Calculated properties

| formula | space group | system | theory | remark | result |
|---|---|---|---|---|---|
| Co | P6_3/mmc, No. 194 | step running along [-12-10] that results from misorientation towards (0001) on the (10-11) surface, unreconstructed, terrace ending in a close pair of planes, one layer high, from the vicinal (20-23) surface with terraces 10.0 Å wide, lowest-energy edge termination in PBEsol, whose least coordinated atom is Co with 7 neighbours | GGA-PBEsol | - | lowering of the step energy by relaxation (per period) 41 meV; number of missing neighbours per period (within 2.92 Å, beyond the terraces') 1.44; step period 2.45 Å; step height 1.87 Å |
| H/Ge(100)-(2×1) at 1 ML coverage (one H on each dimerized Ge) | - | band of the rock of CH3 bonded to C (mixed with the rock of CH3 bonded to N; C-C stretch of CH3 bonded to C; the highest in wavenumber of 3 such; 2 modes per cell) at the reacting site after the step Ge-H* + Hf(NEtMe)4 → Ge-Hf(NEtMe)3* + HNEtMe, 1.3 nm² cell | rev-vdW-DF2 | the product may have lower forms | harmonic wavenumber (intensity-weighted mean) 1055 cm-1 |